DFT results

crystal	symmetry	method	result
Mg3Ni20P6	Fm-3m	r2SCAN meta-GGA	current spin polarisation (positive for majority spin) 0.0 %; lowest intraband plasma frequency over all polarization directions 1.16 eV; intraband plasma frequency maximised over crystal directions 1.16 eV; bulk resistivity times mean free path, ρ_0λ 79.8 10⁻¹⁶ Ω m²; ρλ figure of merit along the optimum axis 79.8 10⁻¹⁶ Ω m²; worst-axis ρλ product 79.8 10⁻¹⁶ Ω m²
ReAl6	Cmcm	r2SCAN+rVV10	current spin polarisation (positive for majority spin) 0.0 %; v_F (rms) 5.64 10⁵ m/s; lowest intraband plasma frequency over all polarization directions 2.46 eV; bulk resistivity times mean free path, ρ_0λ 28.9 10⁻¹⁶ Ω m²; ρλ figure of merit along the optimum axis 21.9 10⁻¹⁶ Ω m²; worst-axis ρλ product 48.4 10⁻¹⁶ Ω m²
MgIrAl2	P42/mnm	DFT (PBE)	current spin polarisation (positive for majority spin) 0.0 %
Mn5Si3-type Zr5Si3	P63/mcm	r2SCAN meta-GGA	current spin polarisation (positive for majority spin) 0.0 %; lowest intraband plasma frequency over all polarization directions 2.42 eV; intraband plasma frequency maximised over crystal directions 3.38 eV; bulk resistivity times mean free path, ρ_0λ 26.4 10⁻¹⁶ Ω m²; ρλ figure of merit along the optimum axis 19.2 10⁻¹⁶ Ω m²; worst-axis ρλ product 32.5 10⁻¹⁶ Ω m²
YB2C2	P4/mbm	r2SCAN meta-GGA	current spin polarisation (positive for majority spin) 0.0 %; lowest intraband plasma frequency over all polarization directions 5.11 eV; intraband plasma frequency maximised over crystal directions 5.24 eV; bulk resistivity times mean free path, ρ_0λ 15.0 10⁻¹⁶ Ω m²; ρλ figure of merit along the optimum axis 14.1 10⁻¹⁶ Ω m²; worst-axis ρλ product 15.4 10⁻¹⁶ Ω m²
Zr3Ga5	Cmcm	r2SCAN meta-GGA	current spin polarisation (positive for majority spin) 0.0 %; lowest intraband plasma frequency over all polarization directions 2.73 eV; intraband plasma frequency maximised over crystal directions 3.50 eV; bulk resistivity times mean free path, ρ_0λ 23.8 10⁻¹⁶ Ω m²; ρλ figure of merit along the optimum axis 20.5 10⁻¹⁶ Ω m²; worst-axis ρλ product 26.7 10⁻¹⁶ Ω m²
Ta4NiB	P4/mcc	r2SCAN meta-GGA	current spin polarisation (positive for majority spin) 0.0 %; lowest intraband plasma frequency over all polarization directions 2.29 eV; intraband plasma frequency maximised over crystal directions 3.20 eV; bulk resistivity times mean free path, ρ_0λ 23.7 10⁻¹⁶ Ω m²; ρλ figure of merit along the optimum axis 16.9 10⁻¹⁶ Ω m²; worst-axis ρλ product 29.8 10⁻¹⁶ Ω m²
CaRu2P2	I4/mmm	r2SCAN meta-GGA	current spin polarisation (positive for majority spin) 0.0 %